DFT results

formula  space group  functional  remark  result  experimental value
CaMn$_2$Se$_4$  Fd$\bar{3}$m, No. 227  DFT-PBEsol  not the ground state  volumetric mass density 4.580 g/cm^3; average nearest-neighbor distance 2.601 Å; a-axis lattice constant 11.06 Å; average distance between Ca and its 4 nearest neighbours 2.745 Å  -
BaSr2Zr3O9  P-3m1  DFT-PBE  -  volumetric mass density 5.472 g/cm^3; average nearest-neighbor distance 2.258 Å; a-axis lattice constant 5.935 Å; unit-cell edge length c 7.265 Å; average distance between Ba and its 12 nearest neighbours 2.983 Å; average distance between Sr and its 12 nearest neighbours 2.959 Å  -
Br$_3$ClTi  C2, No. 5  r2SCAN+D3(BJ)  -  volumetric mass density 3.797 g/cm^3; average nearest-neighbor distance 2.383 Å; a-axis lattice constant 12.23 Å; unit-cell parameter b 7.495 Å; unit-cell edge length c 6.166 Å; ∠(a, c) of the conventional cell 90.35 deg  -
ZnHgTe2  P-4m2  DFT-PBEsol  -  volumetric mass density 6.996 g/cm^3; average nearest-neighbor distance 2.681 Å; average distance between Hg and its 4 nearest neighbours 2.800 Å; average distance between Zn and its 4 nearest neighbours 2.641 Å  -
ordered Y2In2Al0.5Ga0.5N5  P2/m  DFT-PBEsol  -  volumetric mass density 6.986 g/cm^3; average nearest-neighbor distance 2.296 Å; a-axis lattice constant 5.746 Å; unit-cell parameter b 3.319 Å; unit-cell edge length c 13.25 Å; ∠(a, c) of the conventional cell 98.27 deg  -
BiCo$_4$Sb$_3$Zr$_4$  P$\bar{4}$3m, No. 215  DFT-PBEsol  -  volumetric mass density 8.800 g/cm^3; average nearest-neighbor distance 2.610 Å; a-axis lattice constant 6.052 Å; average distance between Bi and its 4 nearest neighbours 2.653 Å; average distance between Sb and its 4 nearest neighbours 2.610 Å  -
KO$_3$RbSn$_2$  R$\bar{3}$m, No. 166  DFT-PBEsol  -  volumetric mass density 4.419 g/cm^3; average nearest-neighbor distance 2.327 Å; a-axis lattice constant 6.095 Å; unit-cell edge length c 14.37 Å; average distance between K and its 6 nearest neighbours 2.971 Å; average distance between Rb and its 6 nearest neighbours 3.048 Å  -
AlTi$_5$  P$\bar{6}$2m, No. 189  DFT-PBE  -  volumetric mass density 4.350 g/cm^3; average nearest-neighbor distance 2.833 Å; a-axis lattice constant 5.028 Å; unit-cell edge length c 4.643 Å; average distance between Ti and its 12 nearest neighbours 2.887 Å; average distance between Al and its 12 nearest neighbours 2.866 Å  -
ordered PdTe$_{0.5}$S$_{1.5}$  Pc, No. 7  DFT-PBEsol  -  volumetric mass density 6.173 g/cm^3; average nearest-neighbor distance 2.271 Å; a-axis lattice constant 7.116 Å; unit-cell parameter b 5.685 Å; unit-cell edge length c 5.808 Å; ∠(a, c) of the conventional cell 91.31 deg  -
CrLiNaO$_4$  Cmcm, No. 63  DFT-PBEsol  -  volumetric mass density 2.777 g/cm^3; average nearest-neighbor distance 1.795 Å; a-axis lattice constant 6.083 Å; unit-cell parameter b 9.026 Å; unit-cell edge length c 6.357 Å; average distance between Na and its 4 nearest neighbours 2.360 Å  -
Pb4SO3  Pm  rVV10  -  volumetric mass density 8.212 g/cm^3; average nearest-neighbor distance 2.329 Å; a-axis lattice constant 5.854 Å; unit-cell parameter b 5.317 Å; unit-cell edge length c 5.913 Å; ∠(a, c) of the conventional cell 93.09 deg  -
ordered Cd0.25Zn0.75Se0.25S0.25Te0.5  Cm  DFT-PBE  -  volumetric mass density 5.185 g/cm^3; average nearest-neighbor distance 2.513 Å; a-axis lattice constant 8.529 Å; unit-cell parameter b 8.470 Å; unit-cell edge length c 5.983 Å; ∠(a, c) of the conventional cell 90.18 deg  -
Ge$_3$N$_8$Si$_2$Sn  P1, No. 1  DFT-PBE  -  volumetric mass density 5.170 g/cm^3; average nearest-neighbor distance 1.802 Å; a-axis lattice constant 5.929 Å; unit-cell parameter b 5.947 Å; unit-cell edge length c 5.951 Å; average distance between Si and its 4 nearest neighbours 1.785 Å  -
ordered Mg$_{0.5}$Cd$_{0.5}$F$_2$  P4/mmm, No. 123  DFT-PBEsol  -  volumetric mass density 5.082 g/cm^3; average nearest-neighbor distance 2.205 Å; average distance between Cd and its 8 nearest neighbours 2.304 Å; average distance between Mg and its 8 nearest neighbours 2.186 Å  -
Ca$_2$Sn  P6$_3$/mmc, No. 194  DFT-PBE  -  volumetric mass density 3.624 g/cm^3; average nearest-neighbor distance 3.281 Å; a-axis lattice constant 5.410 Å; unit-cell edge length c 7.189 Å; average distance between Ca and its 11 nearest neighbours 3.537 Å  Ca2Sn (Pnma): density 3.47 g/cm³ (single crystal, 273 K)
ordered In$_{1.5}$Al$_{0.5}$O$_3$  R3, No. 146  DFT-PBEsol  -  volumetric mass density 6.724 g/cm^3; average nearest-neighbor distance 1.996 Å; a-axis lattice constant 5.333 Å; unit-cell edge length c 14.06 Å; average distance between In and its 6 nearest neighbours 2.191 Å  -